Within r2SCAN meta-GGA, orthorhombic NaHF2 (Pnnm) (temp. 300 K) is found to have a phonon thermal diffusivity D_ph of 1.9 mm²/s and a heat-capacity-weighted anharmonic phonon linewidth as a percentage of frequency of 3.0.